DFT results

Crystal, Symmetry, Method, Remark, Energy of mixing from AlAs and AlP in the F-43m structure [meV/atom]
Al4As3P, P-43m, r2SCAN+D3(BJ), doubtful: it includes the strain energy of another functional's geometry, 4.856
Al2AsP, P-4m2, PET-OMat-S (machine-learned potential), -, 6.665
Al4AsP3, P-43m, GGA-PBE, doubtful: it includes the strain energy of another functional's geometry, 6.992